Simulation summary

Formula & Space group & Theory & Volume in a learned potential, at its own relaxed structure [Å³ per atom] & Formation energy in a learned potential, at its own relaxed structures [eV per atom] & Energy above rivals in a learned potential, at its own relaxed structures [meV per atom] \\
\hline
cubic CuNiLiSi & F$\bar{4}$3m & the learned potential PET-OMATPES, at its own relaxed structure and not DFT's & 10.88 & -0.341 & 14 \\
orthorhombic Ir$_{2}$Ni$_{4}$ReAs$_{2}$ & Cmcm & the learned potential PET-OMATPES, at its own relaxed structure and not DFT's & 12.87 & -0.045 & 209 \\
rhombohedral CrPdAgF$_{6}$ & R3 & the learned potential PET-OMATPES, at its own relaxed structure and not DFT's & 13.87 & -2.094 & 36 \\
trigonal V$_{2}$MnF$_{6}$ & P312 & the learned potential PET-OMATPES, at its own relaxed structure and not DFT's & 14.65 & -2.818 & 191 \\